DFT results

TeO2 (P212121) by r2SCAN with independent particles and HSE06's gap, at long wavelengths -> long-wave birefringence by independent particles 0.099, long-wave refractive index by independent particles 2.23; vs lab value: TeO2 (P41212): refractive index = 2.37 (single crystal); TeO2 (tellurite, Pbca): size of the birefringence = 0.35 (single crystal, at 671 nm)
GaAlSb2 (P-4m2) by r2SCAN with independent particles and HSE06's gap, at long wavelengths -> long-wave birefringence by independent particles 0.003, long-wave refractive index by independent particles 3.40